Simulation summary

- (11$\bar{2}$0) Ca1 La2 P1 surface [R$\bar{3}$m, No. 166], d$_{slab}$ = 4.0 Å: HSE06 work function 2.4 eV
- (010) Ag1 O4 Ru1 surface [P$\bar{1}$, No. 2], d$_{slab}$ = 9.6 Å: PBEsol work function 5.5 eV